BaYZn3GaO7 (space group P63mc); r²SCAN with spin–orbit coupling; spin splitting of the valence band: 0.00 meV; spin splitting of the conduction band: 0.00 meV
Cd(IO3)2 (space group P212121); r²SCAN with spin–orbit coupling; spin splitting of the valence band: 15 meV; spin splitting of the conduction band: 40 meV; linear spin-splitting coefficient of the conduction band: 0.46 eV Å
C3H12NNaO8P2 (space group P-1); r²SCAN with spin–orbit coupling; spin splitting of the valence band: 0.00 meV; valence-band spin-splitting strength αv: 0.00 eV Å; spin splitting of the conduction band: 0.00 meV; linear spin-splitting coefficient of the conduction band: 0.00 eV Å
CsTlBr4 (space group P212121); r²SCAN with spin–orbit coupling; spin splitting of the valence band: 13 meV; valence-band spin-splitting strength αv: 0.11 eV Å; spin splitting of the conduction band: 0.00 meV